Within rVV10, Cu incorporated on the Ge sublattice (CuGe) (site 2 of 3) in monoclinic Ge3Sb2Se3Te3 (#8) (1 in 9) is found to have a D(E) averaged from about 0.4 eV below to about 0.4 eV above E_F of 0.266 states/eV per atom.
hexagonal Ca2Mg6Y (#191) was studied in r²SCAN+SOC (remark: doubtful), where its D(E) averaged from about 0.2 eV below to about 0.2 eV above E_F equals 0.753 states/eV per atom.
Within HSE06, monoclinic K2Rh2SeS3 (#8) is found to have a mean Se–neighbor distance (3 nearest neighbors) of 2.482 Å and a mean S–neighbor distance (3 nearest neighbors) of 2.413 Å.
A (100) slab of orthorhombic gallium(II) oxide (GaO) (#71) (9.8 Å film) was studied in HSE06, where its CBM depth below vacuum equals 3.31 eV.
Within PBEsol, a neutral B vacancy defect (VB) in cubic Y2Pd6B (#225) (36-atom cell) is found to have a D(E) averaged from about 0.4 eV below to about 0.4 eV above E_F of 0.284 states/eV per atom.
Neutral Pd on the In site (PdIn) (next to 3 Au and 6 Pd) in trigonal PdNiAuIn2 (#156) (30-atom cell, from the pure elements) was studied in PET-OMat-S (machine-learned potential), where its formation energy equals 0.80 eV.
Within PBEsol, orthorhombic TiNbZnSn (#47) is found to have a D(E) averaged from about 0.4 eV below to about 0.4 eV above E_F of 0.526 states/eV per atom.
Within sX-LDA, a neutral Li interstitial in TlHgInCl6 (P312) (27-atom cell) (remark: doubtful) is found to have a net magnetic moment of the simulation cell (spin only) of 1 μ_B and a largest on-site spin moment of 0.154 μ_B.
A (10-11) slab of rhombohedral Li4BaBi2 (#166) (12.4 Å film) was studied in LDA (remark: doubtful: it includes the strain energy of another functional's geometry), where its specific surface energy equals 0.49 J/m^2.
The (010) surface of Cd3SSeTe (Cc) (11.3 Å film) was studied in r2SCAN, where its specific surface energy equals 0.31 J/m^2.
tetragonal HfRuPtSi2 (#119) was studied in r²SCAN+rVV10+SOC (remark: doubtful: it includes the strain energy of another functional's geometry), where its E_f equals -0.82 eV atom⁻¹.
Within r2SCAN, RuCo4InGa2 (I4/mmm) (remark: doubtful: it includes the strain energy of another functional's geometry) is found to have an E_f of 0.08 eV atom⁻¹.